First-principles data

crystal & symmetry & case & method & remark & result \\
\hline
Ba$_4$In$_2$O & P2$_1$/m & - & HISS & - & electronic density of states near the Fermi level (within about 0.4 eV) 0.603 states/eV per atom \\
La$_2$AuAl$_7$ & P4mm & Si on the Al site (SiAl) (site 2 of 5), 1 of 28 replaced & r2SCAN+SOC & - & electronic density of states near the Fermi level (within about 0.4 eV) 0.383 states/eV per atom \\
ScHf2Co4Si4 & C2/m & Nb substituting for Hf, 1 in 6 & hybrid DFT (HSE06) & - & electronic density of states near the Fermi level (within about 0.4 eV) 0.386 states/eV per atom \\
Mo2 Re1 S8 Zr1 & Pmm2 & In at the Mo position (InMo) (site 2 of 2), substitution level 1/4 & rVV10 & - & electronic density of states near the Fermi level (within about 0.4 eV) 0.466 states/eV per atom \\
RhInBi & F-43m & - & DFT (r2SCAN) & - & electronic density of states near the Fermi level (within about 0.4 eV) 0.422 states/eV per atom \\
NbRu$_2$Pt & P4/mmm & Mo on the Nb site (MoNb), 1 of 8 replaced & SOGGA & - & electronic density of states near the Fermi level (within about 0.4 eV) 0.765 states/eV per atom \\
FeCo$_4$Pt$_6$Cu & Pmm2 & - & HISS & doubtful: the cell isn't fully relaxed & electronic density of states near the Fermi level (within about 0.4 eV) 0.236 states/eV per atom; spin polarization near the Fermi level -16.38 %; largest single-site spin moment (m$_{max}$) 3.583 μ_B \\
Sc$_2$RuNi & P4/mmm & - & DFT-LDA & - & electronic density of states near the Fermi level (within about 0.4 eV) 0.453 states/eV per atom \\
Mo$_7$RuN$_8$ & P3m1 & C on the N site (CN) (site 4 of 4), 1 of 16 replaced & DFT (r2SCAN) & - & electronic density of states near the Fermi level (within about 0.4 eV) 0.377 states/eV per atom \\
Ba$_2$Pd$_5$B$_4$ & C2/m & Cl on the B site (ClB) (9-fold site), 1 of 12 replaced & SOGGA & - & electronic density of states near the Fermi level (within about 0.4 eV) 0.289 states/eV per atom \\
Y$_8$Si$_3$PTe$_4$ & R-3m & neutral Si interstitial (Si$_{\mathrm{i}}$), 32-atom supercell & hybrid DFT (HSE06) & - & electronic density of states near the Fermi level (within about 0.4 eV) 0.212 states/eV per atom \\
NbNi$_2$Al$_3$ & P4/mmm & neutral Al vacancy (VAl) (8-fold site), 24-atom supercell & TM & - & electronic density of states near the Fermi level (within about 0.4 eV) 0.520 states/eV per atom \\
Pt$_5$Pd & P4/mmm & neutral Pt vacancy (VPt) (site 3 of 3), 24-atom supercell & DFT (PBEsol) & - & electronic density of states near the Fermi level (within about 0.4 eV) 1.501 states/eV per atom \\
LaScAl$_2$ & Fm-3m & Y on the Sc site (YSc), 1 of 8 replaced & DFT (r2SCAN) & - & electronic density of states near the Fermi level (within about 0.4 eV) 0.448 states/eV per atom \\
HfV$_3$C$_4$ & R-3m & neutral Hf on the vanadium site (Hf$_{\mathrm{V}}$) (site 2 of 2), 32-atom supercell & DFT (r2SCAN) & - & electronic density of states near the Fermi level (within about 0.4 eV) 0.423 states/eV per atom \\
Ba$_2$SrAu & P4/mmm & La on the Ba site (LaBa), 1 of 16 replaced & DFT (PBEsol) & - & electronic density of states near the Fermi level (within about 0.4 eV) 1.039 states/eV per atom \\